Computed values

r²SCAN+SOC predicts that Mo2CGe (R3m) has an electronic DOS in a window of about ±0.2 eV centered on the Fermi energy of 0.558 states/eV per atom and an average band velocity magnitude at EF of 4.636 10⁵ m/s.
SG4 predicts that WCu (P4/mmm) has an electronic DOS in a window of about ±0.2 eV centered on the Fermi energy of 0.839 states/eV per atom, an average band velocity magnitude at EF of 4.841 10⁵ m/s, a direction-averaged ωp of 7.190 eV, a ħω_p,ab of 7.972 eV, an intraband plasma energy for polarisation parallel to the c axis of 5.287 eV and an orientation-averaged ρλ product of 6.104 10⁻¹⁶ Ω m².
DFT-PBEsol predicts that ZrTa₃C₄ (Cmmm) has an electronic DOS in a window of about ±0.2 eV centered on the Fermi energy of 0.297 states/eV per atom.
DFT-r2SCAN gives AlB2-type TiB2 (P6/mmm) an electronic DOS in a window of about ±0.2 eV centered on the Fermi energy of 0.130 states/eV per atom.
DFT-PBEsol predicts that Mo₂P₃ (P6̄m2) ((0001) plane strained biaxially by +0.75%) has an electronic DOS in a window of about ±0.2 eV centered on the Fermi energy of 0.223 states/eV per atom, an energy relative to the unstrained structure of 1.428 meV atom⁻¹ and an average in-plane stress (tensile positive) of 1.949 GPa.
DFT-HSE06 predicts that BaSb (C2/m) has an electronic DOS in a window of about ±0.2 eV centered on the Fermi energy of 0.087 states/eV per atom.
r²SCAN+SOC gives BaSrPdAl (R3m) an electronic DOS in a window of about ±0.2 eV centered on the Fermi energy of 0.956 states/eV per atom and an average band velocity magnitude at EF of 3.162 10⁵ m/s.
HISS gives Zr₂Si (I4/mcm) an electronic DOS in a window of about ±0.2 eV centered on the Fermi energy of 0.356 states/eV per atom.
DFT-HSE06 predicts that ordered ZnGa₀.₅Al₀.₅ (C2/m) has an electronic DOS in a window of about ±0.2 eV centered on the Fermi energy of 0.280 states/eV per atom and an average band velocity magnitude at EF of 14.59 10⁵ m/s.
rMS-RPBEl predicts that Ca₂Au (Cmce) (uniaxial strain ∥ [100]: -1%) has an electronic DOS in a window of about ±0.2 eV centered on the Fermi energy of 0.763 states/eV per atom.
DFT-HSE06 gives VWS₂Te₂ (P3m1) an electronic DOS in a window of about ±0.2 eV centered on the Fermi energy of 0.078 states/eV per atom, a degree of spin polarisation around EF of 77.45 % and a maximum site-projected spin moment of 1.181 Bohr magnetons.
DFT (LDA) predicts that TiNi₅ (Cmmm) (-3% strain along [001], no Poisson relaxation) has an electronic DOS in a window of about ±0.2 eV centered on the Fermi energy of 0.949 states/eV per atom, an energy relative to the unstrained structure of 9.854 meV atom⁻¹ and a σ_uniaxial (tensile > 0) of -10.67 GPa.